[DFT (PBEsol)] Mg2SiO4 (magnesium orthosilicate) (P-3m1, #164), uniaxial [1-100] strain of -0.75%: theoretical lowest direct band-gap energy E_dir = 4.698 eV [observed: unstrained Mg2SiO4 (forsterite, Pnma): band gap 8.7 eV (300 K, normal-incidence specular reflectance)]
[GW (G0W0 from PBEsol)] ordered MgS0.125Se0.875 (P3m1, #156), biaxial ε_∥ = -1.5%, (0001) plane: theoretical lowest direct band-gap energy E_dir = 4.063 eV
[HSE06 hybrid DFT] strontium titanium oxide (SrTi3O7) (P21/m, #11), uniaxial [100] strain of -2%: theoretical lowest direct band-gap energy E_dir = 4.344 eV
[r2SCAN meta-GGA] C22H24S2 (P-1, #2): theoretical lowest direct band-gap energy E_dir = 2.953 eV